Calculated properties

adsorbed HfI4 on the distorted bare c-TaN(100) surface, molecular adsorption, coverage 0.65 nm⁻² by vdW-DF2 (remark: the same calculation in r2SCAN+rVV10 missed its lab check; the clean slab has a lower form in this method; distant slab atoms move, so it may depend on the cell's size; the thin slab distorts; the surface is metastable, as it has a lower form) => adsorption energy (negative if bound) -2.84 eV
clean bixbyite In2O3(111) surface, etch step Br2(g) → Br (on 1 O) + Br (on 2 In) (Br2 breaking its Br-Br bond), 1.78 nm² supercell by RPBE//r²SCAN+rVV10 (remark: not checked against measurements; a barrierless path may exist; a lower path may exist) => activation barrier (from the adsorbed state) 0.32 eV, transition-state energy (relative to the separated reactants) 0.29 eV, reverse barrier 0.81 eV
hydroxylated monoclinic ZrO2 (001) facet with 7.5 μ-OH groups per nm², C atom (in C5H7O2; bonded to O and 2 C; one of 2 alike) of reacted acetylacetone (enol) (split into C5H7O2 (on Zr) and H (on O)), adsorbate coverage of 0.93 per nm² by HSE06 ΔSCF on r²SCAN+rVV10 geometries (remark: not checked against measurements; other products may be lower) => core-level C 1s binding-energy shift (relative to C bonded to O and 2 C in gaseous Hacac, C-O 1.25 Å, C-C 1.43 to 1.50 Å) -1.07 eV
isolated Ti atom dissolved interstitially in an amorphous Si-rich SiN:H dielectric (H atomic fraction 13%), most stable site in each amorphous cell, cell-averaged by HSE06 on r²SCAN geometries (remark: not checked against measurements; the glass is a bond-switching model; the guest binds to a flaw of the glass in some cells; inside a band) => transition level above valence band (+3/+2) -0.24 eV
trimethylsilylated α-cristobalite SiO2(101) (2.4 OSiMe3/nm², 2.4 OH/nm²), band of the O-H stretch of weakly hydrogen-bonded OH bonded to Si (one mode per cell) at the reacting site after the step O-H* + HfCl4 → O-HfCl3* + HCl, 1.6 nm² supercell by PBEsol (remark: such values missed their lab check in r2SCAN+rVV10; one of several forms of this termination; the product may have lower forms) => harmonic wavenumber 3695 cm-1
adsorbed CH3CH(CH3)OH on Ru(0001) bearing 1.3 preadsorbed 1,5-cyclooctadiene (cod) molecules per nm², 1.59 nm² cell, cod: 1,5-cyclooctadiene by rev-vdW-DF2 => shortest bond from adsorbate O to surface Ru 2.34 Å, longest C-C bond length within the adsorbate 1.52 Å, C-O bond length within the adsorbate 1.46 Å
SiO2 on the Si3N4 substrate, Si atom (bonded to 4 N at 1.73 to 1.80 Å; 1.7 Å from the defect's centre; 3.8 Å into the amorphous Si3N4 from the interface) at an N dangling bond (backed by two Si) (charge 0; spin moment 1 μB; 4.4 Å into the amorphous Si3N4 from the interface) in a stack by HSE06 ΔSCF (remark: atoms' shifts narrowly missed their lab check; one small model of the interface; the mean of any spin-split line; the frozen core made Si's shifts 12% too large in test molecules) => core-level Si 2p binding-energy shift (relative to the mean line inside the amorphous Si3N4 without the defect) 0.18 eV
bare amorphous HfO2 surface, etch step *HfF + HF(g) → *HfF-F + H (on 1 O), where F is shared with Hf (HF splitting its H-F bond; once the site has reacted with 1 HF), surface unit cell of 1.19 nm² by transition-state theory on ωB97M-V//r²SCAN+rVV10 (remark: not checked against measurements; one patch of a glass that a learned potential made) => log10 of the rate of crossing the barrier in s⁻¹ (from the gas at 1 Torr, per free site, 250 °C) 4.1, log10 of the rate of crossing the barrier in s⁻¹ (from the gas at 1 Torr, per free site, 600 °C) 3.5, log10 of the rate constant of crossing the barrier in s⁻¹ (from the adsorbed state, 25 °C) 6.0, log10 of the rate constant of crossing the barrier in s⁻¹ (from the adsorbed state, 250 °C) 8.6, log10 of the rate constant of crossing the barrier in s⁻¹ (from the adsorbed state, 600 °C) 9.9